Simulation summary

1. 2×1-reconstructed clean Si(001), reaction H2Se(g) → SeH* + H* (dissociative adsorption) at neighbouring atoms of two dimers in one row (bare Si and bare Si), 2.36 nm² simulation cell: r²SCAN+rVV10 (remark: a state with two lone dangling bonds may have a lower, spin-polarized form) length of the new Se-Si bond in the product 2.30 Å, length of the new H-Si bond in the product 1.49 Å